DFT results

(CH₃)₃CN ligand loss, Mo((CH₃)₃CN)2(N(CH₃)₂)2* → Mo((CH₃)₃CN)(N(CH₃)₂)2* + (CH₃)₃CN*, on the (110) surface of molybdenum carrying 4.6 preadsorbed CO per nm², supercell area of 1.75 nm²; RPBE//rev-vdW-DF2; transition-state energy relative to the adsorbed reactant: 0.68 eV; transition-state destabilisation relative to the clean surface, both energies referenced to the gas (positive = less stable): 0.76 eV
the reaction SiClCH3* → SiCH3* + Cl* on Ni/Si-terminated NiSi(010) (axes b < a < c); r2SCAN+rVV10//rev-vdW-DF2 (remark: the same calculation in rev-vdW-DF2 missed its lab check; the surface itself rearranges; the barrier may be too low, as DFT didn't follow the whole path); transition-state energy relative to the adsorbed reactant: 0.53 eV
reaction Ir(C2H4)2(Cp)* → Ir(C2H4)(Cp)* + C2H4* on Ir(111) precovered with 5.0 O per nm², supercell area of 1.61 nm²; rev-vdW-DF2 (remark: this method missed its lab check on clean surfaces' barriers); transition-state energy relative to the adsorbed reactant: 1.35 eV
the reaction Si3H8* → SiH3SiHSiH3* + H* on Si-terminated Mo3Si(110) precovered with 17.0 O per nm², 1.35 nm² cell; rev-vdW-DF2 (remark: this method missed its lab check on clean surfaces' barriers; the surface itself rearranges; the layer rearranges into a lower form than its reference; an adsorbed state may be short-lived; it may split as it lands; the layer has a lower arrangement that the search missed; the saddle has no imaginary mode on a rigid slab; counts from the reactant's rearranged layer; the top may be too high, as its layer is in a higher form than the reactant's; the search may have missed a lower arrangement of the layer; may include a further rebuilding of the surface); transition-state energy relative to the adsorbed reactant: 1.50 eV
reaction Ru(CH2C(CH)CH2)(CO)3* → Ru(CO)3* + CH2C(CH)CH2* on Ru(0001) precovered with 12.6 O per nm², supercell area of 1.59 nm²; optB88-vdW//rev-vdW-DF2 (remark: the same calculation in rev-vdW-DF2 missed its lab check on clean surfaces' barriers; the barrier may be too high, as the path starts above the reactants' lowest state); transition-state energy relative to the adsorbed reactant: 1.11 eV; Ea,rev (from separately adsorbed products): 2.01 eV
TaF* dissociation to Ta* + F* on Si-terminated TaSi₂(101̄2) at a preadsorbed SiCl density of 2.6 nm⁻², supercell area of 1.53 nm²; optB88-vdW//rev-vdW-DF2 (remark: the same calculation in rev-vdW-DF2 missed its lab check on clean surfaces' barriers); transition-state energy relative to the adsorbed reactant: 1.59 eV; Ea,rev (from separately adsorbed products): 0.20 eV; transition-state destabilisation relative to the clean surface, both energies referenced to the gas (positive = less stable): -0.13 eV
the reaction Ru(chd)(CO)3* → Ru(cyclo[CH2CHCHCHCHCH])(CO)3* + H* on Al-terminated RuAl(100) precovered with 16.1 H per nm², 1.61 nm² cell, chd: 1,3-cyclohexadiene; r2SCAN+rVV10//rev-vdW-DF2 (remark: the same calculation in rev-vdW-DF2 missed its lab check on clean surfaces' barriers); transition-state energy relative to the adsorbed reactant: 1.05 eV
dissociation of Mo(NH₃)(CO)₆* into Mo(NH₃)(CO)₅* and CO* on Mo/N-terminated β-Mo₂N(001); optB88-vdW//rev-vdW-DF2 (remark: the same calculation in rev-vdW-DF2 missed its lab check; the path may rise further; only an estimate, as no saddle converged); transition-state energy relative to the adsorbed reactant: 0.01 eV
the reaction CH3C(CH)(CH2)NH2* → CH3C(C)(CH2)NH2* + H* on Pt(111); r2SCAN+rVV10//rev-vdW-DF2 (remark: the same calculation in rev-vdW-DF2 missed its lab check); transition-state energy relative to the adsorbed reactant: 0.66 eV
dissociation of adsorbed AlF₂I into AlFI* and F* on Al-terminated Ni₂Al₃(101̄1); optB88-vdW//rev-vdW-DF2 (remark: the same calculation in rev-vdW-DF2 missed its lab check); transition-state energy relative to the adsorbed reactant: 0.64 eV; transition-state energy relative to the gas-phase reactant: -2.16 eV
decomposition of chemisorbed or physisorbed SiH₂ to surface-bound SiH and H on Co/Si-terminated CoSi₂(110); RPBE//rev-vdW-DF2 (remark: the saddle has no imaginary mode on a rigid slab); transition-state energy relative to the adsorbed reactant: 0.00 eV
reaction Al(C2H5)2(Cp)* → Al(C₂H₅)₂* + (Cp)* on Al/Ir-terminated IrAl(110); RPBE//rev-vdW-DF2 (remark: an adsorbate's ring lies on the surface, and has nearly left its metal); transition-state energy relative to the adsorbed reactant: 0.43 eV
reaction Al(N(CH3)2)2(CH3O)* → Al(N(CH3)2)2* + CH3O* on Al-terminated D023-ZrAl3(110); r2SCAN+rVV10//rev-vdW-DF2 (remark: the same calculation in rev-vdW-DF2 missed its lab check); transition-state energy relative to the adsorbed reactant: 0.86 eV; transition-state energy relative to the gas-phase reactant: -2.80 eV
surface reaction Ti(C₆H₆)₂_ads → Ti(C₆H₆)_ads + C₆H₆_ads at the Si/Ti-terminated (0001) surface of Ti₅Si₃; optB88-vdW//rev-vdW-DF2 (remark: the same calculation in rev-vdW-DF2 missed its lab check); transition-state energy relative to the adsorbed reactant: 0.72 eV; transition-state energy relative to the gas-phase reactant: -1.80 eV
elementary step SiH₂I₂* → SiHI₂* + H* on the Si termination of NbSi₂(101̄2) at 5.2 nm⁻² I precoverage, supercell area of 1.53 nm²; rev-vdW-DF2 (remark: this method missed its lab check on clean surfaces' barriers; the surface itself rearranges); transition-state energy relative to the adsorbed reactant: 0.69 eV; Ea,rev (from separately adsorbed products): 0.86 eV
the reaction SiH(CH3)3* → Si(CH3)3* + H* on Ni(111); optB88-vdW//rev-vdW-DF2 (remark: the same calculation in rev-vdW-DF2 missed its lab check; the path may rise further; it probably has a faster way to split; only an estimate, as no saddle converged); transition-state energy relative to the adsorbed reactant: 0.31 eV; transition-state energy relative to the gas-phase reactant: -0.23 eV
1,5-cyclooctadiene* → cyclo[CCH₂CH₂CHCHCH₂CH₂CH]* + H* over Rh(100), cod: 1,5-cyclooctadiene; rev-vdW-DF2 (remark: this method missed its lab check); transition-state energy relative to the adsorbed reactant: 0.37 eV; transition-state energy relative to the gas-phase reactant: -1.99 eV
Si₃H₈* → SiH₃SiHSiH₃* + H* on the Si-terminated NiSi₂(111) surface with 7.8 CO/nm² preadsorbed, supercell area of 1.15 nm²; optB88-vdW//rev-vdW-DF2 (remark: the same calculation in rev-vdW-DF2 missed its lab check on clean surfaces' barriers; the surface itself rearranges; the layer rearranges into a lower form than its reference; an adsorbed state may be short-lived; the layer has a lower arrangement that the search missed; counts from the reactant's rearranged layer; the top may be too high, as its layer is in a higher form than the reactant's; the layer is metastable); transition-state energy relative to the adsorbed reactant: 0.56 eV
AlHCl* → AlCl* + H*, Al/Cu-terminated η2-CuAl(001), axes b < c < a; rev-vdW-DF2 (remark: this method missed its lab check); transition-state energy relative to the adsorbed reactant: 0.70 eV
the reaction SiF3CH3* → CH3* + SiF3* on Si-terminated Mo5Si3(110); RPBE//rev-vdW-DF2 (remark: the reactant is unbound in this method, so this means little); transition-state energy relative to the adsorbed reactant: 2.17 eV
reaction Zr(MeCp)2* → Zr(cyclo[C(CH2)CHCHCHCH])(MeCp)* + H* on Si-terminated ZrSi2(021) (axes c < a < b); optB88-vdW//rev-vdW-DF2 (remark: the same calculation in rev-vdW-DF2 missed its lab check); transition-state energy relative to the adsorbed reactant: 1.32 eV
reaction Al(N(CH3)2)2Cl* → Al(N(CH3)2)2* + Cl* on Al/Cu-terminated θ-CuAl2(101); rev-vdW-DF2 (remark: this method missed its lab check); transition-state energy relative to the adsorbed reactant: 0.63 eV; transition-state energy relative to the gas-phase reactant: -1.83 eV
the reaction C2H6* → C2H5* + H* on Mo/Si-terminated tetragonal MoSi2(110); r2SCAN+rVV10//rev-vdW-DF2 (remark: the same calculation in rev-vdW-DF2 missed its lab check); transition-state energy relative to the adsorbed reactant: 1.02 eV; transition-state energy relative to the gas-phase reactant: 0.61 eV
the reaction Hf(NH3)(Cp)* → Hf(NH2)(Cp)* + H* on Hf/N-terminated HfN(100); optB88-vdW//rev-vdW-DF2 (remark: the same calculation in rev-vdW-DF2 missed its lab check; the barrier may be too low, as DFT didn't follow the whole path); transition-state energy relative to the adsorbed reactant: 0.29 eV
the reaction Ta(N(CH3)2)5(NH3)* → Ta(N(CH3)2)5* + NH3* on N-terminated ε-TaN(10-11); RPBE//rev-vdW-DF2; transition-state energy relative to the adsorbed reactant: 1.40 eV
reaction Si2H6* → 2 SiH3* on Si-terminated IrSi(011) (axes b < a < c) precovered with 4.4 PF3 per nm², supercell area of 1.57 nm²; r2SCAN+rVV10//rev-vdW-DF2 (remark: the same calculation in rev-vdW-DF2 missed its lab check on clean surfaces' barriers; only an estimate, as no saddle converged; further bonds break past the saddle); transition-state energy relative to the adsorbed reactant: 1.21 eV; transition-state energy relative to the gas-phase reactant: 0.85 eV
SiCl₄* → SiCl₃* + Cl* on Co/Si-terminated CoSi(100) with 3.4 preadsorbed CH₂CHCH₂ per nm², supercell area of 1.17 nm²; RPBE//rev-vdW-DF2 (remark: the layer rearranges into a higher form than its reference, and a lower one may exist; the reactant is unbound in this method, so this means little); transition-state energy relative to the adsorbed reactant: 1.97 eV
the reaction Al(C2H5)3* → Al(C2H5)2* + C2H5* on Al-terminated γ-TiAl(110) precovered with 17.5 F per nm², 1.37 nm² cell; RPBE//rev-vdW-DF2 (remark: the surface itself rearranges; the layer has a lower arrangement that the search missed; the barrier may be too high, as the path starts above the reactants' lowest state; the search may have missed a lower arrangement of the layer; may include a further rebuilding of the surface); transition-state energy relative to the adsorbed reactant: 0.90 eV
dissociation of adsorbed Co(CO)₃(NO) into adsorbed Co(CO)₃ and NO on the Al/Co-terminated CoAl(110) surface bearing 4.4 H atoms per nm², supercell area of 0.91 nm²; optB88-vdW//rev-vdW-DF2 (remark: the same calculation in rev-vdW-DF2 missed its lab check on clean surfaces' barriers; the program warned about an electronic state); transition-state energy relative to the adsorbed reactant: 0.82 eV; transition-state energy relative to the gas-phase reactant: -2.08 eV
reaction CH3* → CH2* + H* on Si-terminated C54-TiSi2(111) precovered with 10.3 CH3 per nm², supercell area of 1.36 nm²; rev-vdW-DF2 (remark: this method missed its lab check on clean surfaces' barriers; the surface itself rearranges; the layer rearranges into a lower form than its reference; the layer has a lower arrangement that the search missed; counts from the reactant's rearranged layer; may include a further rebuilding of the surface); transition-state energy relative to the adsorbed reactant: 0.91 eV